Formula, Space group, Case, Functional, Result, lab value
Tl2CuVO4, "P21, No. 4", -, PBE+U, largest spin moment on one atom 0.000 μB, -
Mg2FeClBr5, "P3m1, No. 156", -, HSE06, largest spin moment on one atom 3.678 μB, -
Mg7FeRh3Cu3, P63/mmc, -, PBE, largest spin moment on one atom 2.150 μB, -
ordered CrTa0.5Nb0.5O4, "Imm2, No. 44", -, SCAN, largest spin moment on one atom 2.802 μB, -
CaMnSe2, "I41/amd, No. 141", -, PBE, largest spin moment on one atom 4.332 μB, -
CeAgCuGe2, I-4m2, +0.5% biaxial strain in the (001) plane, PBE, "largest spin moment on one atom 0.659 μB; energy relative to the unstrained cell 0.404 meV/atom; mean in-plane stress, positive in tension 0.629 GPa", -
VO2, "Imma, No. 74", -, MS2, largest spin moment on one atom 1.105 μB, -
LaTiO3, "P-3m1, No. 164", at 2.5 GPa, PBE, largest spin moment on one atom 0.883 μB, "LaTiO3 (orthorhombic, Pnma) at ambient pressure: ordered moment 0.45 μB (for Ti, 10 K)"
V6Ni16P7, "Fm-3m, No. 225", -, PBE, largest spin moment on one atom 1.080 μB, -
CrTlIn2, "P42/mnm, No. 136", -, PBE, largest spin moment on one atom 1.710 μB, -
PdCrAsO4, "C2/c, No. 15", -, r2SCAN, largest spin moment on one atom 3.690 μB, -
NaFeSn2O6, "C2/c, No. 15", spins alternating (001) planes, PBEsol, largest spin moment on one atom 3.894 μB; energy relative to the ferromagnetic start -76.91 meV per Fe atom, -